- free-standing (001) slab of tetragonal (P42/nmc) Hf0.5Zr0.5O2 with 8 cation layers, hkl for a 3.6 × 3.6 × 5.2 Å cell, Hf/Zr planes alternating, 2 × (O → 2 F) per face per 26 Å²: r²SCAN+rVV10 (remark: not checked against measurements; it may have no barrier to the lower form; only metastable) cation sublattice layer spacing L7–L8 (L1 at the face with the higher vacuum level E_vac) 2.784 Å